Calculated properties

Crystal  System  Functional  Remark  Result
a-In0.05As0.32Se0.63  -  r2SCAN+rVV10  a learned potential made the glass  dielectric constant (electronic part) 8.59; ε(0) 14.4
amorphous zirconium lanthanum oxynitride (La/(Zr+La) = 0.15, N/(N+O) = 0.3)  -  r2SCAN+rVV10  a learned potential made the glass  average BEC of La 4.38 e; average BEC of N -3.35 e; average BEC of O -2.73 e; average BEC of Zr 4.97 e
a-Y0.36Si0.34Al0.3O1.67  -  r2SCAN meta-GGA  a learned potential made the glass  energy of formation (E_form) -3.311 eV atom⁻¹
a-Li2O–GeO2 (5 mol% Li2O, 95 mol% GeO2)  -  r2SCAN+rVV10  a learned potential made the glass; the cells have voids  mass per unit volume 3.62 g cm⁻³
a-Nb0.61Zr0.39O2.305  -  r2SCAN+rVV10  a learned potential made the glass; this method failed its lab check; its conductivities tend to be low  kAF (T = 600 K) 1.03 W m⁻¹ K⁻¹
a-Sb0.59Te0.23Se0.18  -  r2SCAN+rVV10  a learned potential made the glass  harmonic cV at 100 K 0.178 kJ/(kg K); harmonic cV at 150 K 0.197 kJ/(kg K); harmonic cV at 200 K 0.205 kJ/(kg K); harmonic cV at 250 K 0.209 kJ/(kg K); harmonic cV at 300 K 0.211 kJ/(kg K); harmonic cV at 400 K 0.213 kJ/(kg K)
a-Si0.34Te0.29Se0.37  -  r2SCAN+rVV10  a learned potential made the glass  mass per unit volume 3.76 g cm⁻³
a-Hf–O (33.3 at.% Hf and 66.7 at.% O)  Pb_Hf center, site average  HSE06 hybrid DFT  this method failed its lab check; a learned potential made the glass  Hubbard correlation energy U_eff of the center with charge -1 -0.68 eV
a-Ti0.57Ta0.23Pb0.12Si0.08O1.995  -  r2SCAN with HSE06's shift  a learned potential made the glass  computed optical band gap Eg from the Tauc plot 3.926 eV; refractive index (633 nm) 2.282
a-Sn0.52In0.38Si0.1O1.81  -  r2SCAN+rVV10  a learned potential made the glass  dielectric constant (electronic part) 4.13; ε(0) 14.0
Co0.82P0.18 metallic glass  -  r2SCAN meta-GGA  a learned potential made the glass  mass per unit volume 8.23 g cm⁻³
a-Al0.58Si0.25Ti0.11La0.06O1.68  -  r2SCAN+rVV10  a learned potential made the glass  average BEC of Al 2.84 e; average BEC of La 4.03 e; average BEC of O -1.88 e; average BEC of Si 3.28 e; average BEC of Ti 3.97 e